DFT results

| compound | symmetry | method | result | expt. |
|---|---|---|---|---|
| CuGa3O5 | P-6m2 | r2SCAN+U+rVV10 | calculated smallest valence-to-conduction band separation at the same k-point 2.47 eV | - |
| trigonal Ga4SbAs3 | P3m1, #156 | HSE06 | calculated smallest valence-to-conduction band separation at the same k-point 0.33 eV; calculated band gap including spin-orbit coupling 0.10 eV | GaAs0.75Sb0.25 (alloy, F-43m): band gap = 1.08 eV (film, 300 K, photoemission) |
| monoclinic Na2USiO6 | P21/m, #11 | HSE06 | calculated smallest valence-to-conduction band separation at the same k-point 3.99 eV | - |
| trigonal CdZnI4 | P-3m1, #164 | HSE06 | calculated smallest valence-to-conduction band separation at the same k-point 1.51 eV; calculated band gap including spin-orbit coupling 0.87 eV | - |
| tetragonal BaPbTi2O6 | I4mm, #107 | HSEsol | calculated smallest valence-to-conduction band separation at the same k-point 3.62 eV; calculated band gap including spin-orbit coupling 3.10 eV; volumetric mass density 7.16 g/cm³; E_compound − E_competing phases 4 meV/atom | - |
| tetragonal Cs2Mg25Te26 | P-4m2, #115 | HSE06 | calculated smallest valence-to-conduction band separation at the same k-point 2.43 eV | - |
| SiSe2 | P42/nmc | HSE06+D3 | calculated smallest valence-to-conduction band separation at the same k-point 2.12 eV; calculated band gap including spin-orbit coupling 1.80 eV; volumetric mass density 4.42 g/cm³; E_compound − E_competing phases 43 meV/atom | SiSe2 (Ibam): density = 3.65 g/cm³; SiSe2 (phase not stated): band gap = 2.4 eV |
| Ba4IrO7 | P-1 | HSE06 | calculated smallest valence-to-conduction band separation at the same k-point 2.18 eV | - |